First-principles data

Calculations on Sr2MgIn3Ag2 intermetallic [I4mm, no. 107] with DFT-r2SCAN (remark: doubtful: it includes the strain energy of another functional's geometry) yield a ΔE_mix vs. P4/mmm SrMg2Ag and P4/mmm SrIn2Ag of -10.67 meV/atom.
With DFT-PBEsol, we obtain for SrMgInAg intermetallic [I4/mmm, no. 139] (remark: doubtful: the cell and its end members may not have kept one structure) a ΔE_mix vs. P4/mmm SrMg2Ag and P4/mmm SrIn2Ag of -29.89 meV/atom.